According to r2SCAN meta-GGA, GaPt2Mg3Y3 (P-62m) has a C11 of 98.7 GPa, a C12 of 55.3 GPa, a C13 of 81.4 GPa, a C33 of 89.5 GPa and a C44 of 49.0 GPa.
According to r2SCAN meta-GGA, PdRh6Mn (P4/mmm) has a Mn 3d PDOS per atom integrated over occupied states of 5.5, an occupied Mn 3d band centre relative to E_F of -2.94 eV, a Rh 4d PDOS per atom integrated over occupied states of 8.2, an occupied Rh 4d band centre relative to E_F of -2.82 eV, a Pd 4d PDOS per atom integrated over occupied states of 9.1 and an occupied Pd 4d band centre relative to E_F of -3.49 eV.
At the r2SCAN meta-GGA level, La2Cu4AuGe3 (P-4m2) shows a DOS(E_F) of 0.37 per eV per atom.
According to r²SCAN+rVV10, Ce3Na5Te8 (R-3m) has a largest sphere-integrated spin magnetic moment of 0.66 μB.
According to r2SCAN meta-GGA, ScBiO3 (C2/m) has a ρ_calc of 7.01 g/cm^3.
At the r2SCAN meta-GGA level, Cu2MnGaS4 (I-42m) shows a Cu–S nearest-neighbor distance of 2.28 angstrom, a Ga–S nearest-neighbor distance of 2.29 angstrom and a Mn–S nearest-neighbor distance of 2.36 angstrom.
At the r²SCAN shifted to the HSE06 gap level, RbNbO(P2O7) (P21/c) shows a refractive index along the b axis at 589 nm of 1.66, a refractive index at 589 nm for light polarized at 11° to a of 1.68 and a refractive index (589 nm, 12° from c) of 1.71.
According to r²SCAN+U, TiLuO3 (Cc) has a density of states effective mass for electrons of 3.6 m₀, an effective DOS N_c (T = 300 K) of 1.7e+20 per cm³, a gap to the next-higher conduction band in the same spin channel of 0.00 eV, a spin splitting between the conduction band edges of 0.10 eV, an effective mass (holes) of 22 m₀ and a valence band DOS mass of 13 m₀.
According to r2SCAN meta-GGA, MnRh6Ga5 (Cmmm) has a spontaneous magnetization of 0.34 T and a spin polarization at the Fermi level of 11 %.
According to HSE06 hybrid DFT, Na2CaMgBi2 (Pmc21) has a calculated band-gap energy of 0.57 eV.
At the r2SCAN meta-GGA level, InAuAg (P4/nmm) shows a calculated band gap including spin-orbit coupling of 0.00 eV.
At the r²SCAN with spin–orbit coupling level, Tl2HfCl6 (Fm-3m) shows a valence-band spin splitting Δ_v of 0.00 meV, a VB spin-splitting coefficient α of 0.00 eV Å, a CB split-off energy of 0.16 eV, a spin splitting of the conduction band of 0.00 meV and a spin-splitting coefficient α for conduction electrons of 0.00 eV Å.
According to r²SCAN+rVV10, GeTe2 (C2/c) (remark: elastically unstable) has a C11 of 30.8 GPa, a C12 of 7.3 GPa, a C13 of 19.8 GPa, a C22 of 18.1 GPa, a C23 of 3.6 GPa and a C33 of 25.6 GPa.
At the r2SCAN meta-GGA level, Sc2Co2AgZn5 (P4/mbm) shows a formation energy per atom of -0.18 eV/atom.
According to r2SCAN meta-GGA, In5NiTi (P4/mmm) has a Drude plasma frequency of 2.78 eV, a √⟨v_F²⟩ of 4.38 ×10⁵ m/s, a figure of merit ρ_0λ of 29.8 ×10⁻¹⁶ Ω m², a minimum plasma frequency of 2.17 eV, an ω_p,max of 3.03 eV and a resistivity × MFP along the best axis of 25.4 ×10⁻¹⁶ Ω m².
According to r2SCAN meta-GGA, Au3CuSr2As4 (P-4m2) has a Cu 3d PDOS per atom integrated over occupied states of 9.8, an occupied Cu 3d band centre relative to E_F of -2.73 eV, an Au 5d PDOS per atom integrated over occupied states of 9.6, an occupied Au 5d band centre relative to E_F of -5.11 eV, an As 4s PDOS per atom integrated over occupied states of 1.8 and an occupied As 4s band centre relative to E_F of -11.18 eV.